Task: estimate the HSE result for hexagonal Ni-Zn-Al compound NiZn2Al (P6_3/mmc) (using the PtZn2Al cell parameters).
Answer: DOS within ~0.2 eV of E_F 0.215 states/eV per atom

Q: What does LDA give for LaNiO3 (R-3c) (-1.2% uniaxial strain along [1-100]) (remark: doubtful: the average over energy may be far from the value at the Fermi level itself, and can even change the other way)?
A: The DOS within ~0.2 eV of E_F is 0.412 states/eV per atom.

Q: What does HSE give for monoclinic Ti-Zn-Al compound TiZn2Al5 (C2/m)?
A: The DOS within ~0.2 eV of E_F is 0.244 states/eV per atom.

Task: estimate the AM05 result for orthorhombic tin lead silicide (Sn2Pb3Si3) (Amm2) (-1.5% biaxial strain parallel to (001)) (remark: doubtful: the k-mesh, or the interpolation on it, may be too coarse).
Answer: DOS within ~0.2 eV of E_F 0.130 states/eV per atom